At the HSE06 hybrid DFT level, BAlSbAs (Cm) (remark: doubtful: it includes the strain energy of another functional's geometry) shows a total energy with respect to the Pm configuration with 50% unlike-atom pairs of -42.19 meV/atom.
According to GFN1-xTB (tight binding), ordered MoS1.25Se0.75 (Pm) (Pm-ordered, unlike-pair fraction 55%) (remark: doubtful: it relaxed to a cell whose proportions differ from the given one's by over 8%) has a total energy with respect to the Pm configuration with 50% unlike-atom pairs of -1.799 meV/atom.
According to DFT-LDA, ordered SnS1.25Se0.75 (Pm) (Pm-ordered, unlike-pair fraction 54%) (remark: doubtful: it includes the strain energy of another functional's geometry) has a total energy with respect to the Pm configuration with 50% unlike-atom pairs of -0.143 meV/atom.
At the PBE+D3(BJ) level, ordered InSe0.5S0.5 (Cm) shows a total energy with respect to the Pm configuration with 50% unlike-atom pairs of 1.198 meV/atom.
At the optB88-vdW level, HfTaN (Pmn21) (Pmn21 order with 42% unlike pairs) (remark: doubtful: it includes the strain energy of another functional's geometry) shows a total energy with respect to the Pm configuration with 50% unlike-atom pairs of 6.470 meV/atom.